ZrAuIn2 [P4/mmm] by r²SCAN -> mean Bader basin volume V$_{Bader}$ of Zr 15.9 Å^3, mean Bader basin volume V$_{Bader}$ of Au 24.7 Å^3, mean Bader basin volume V$_{Bader}$ of In 20.9 Å^3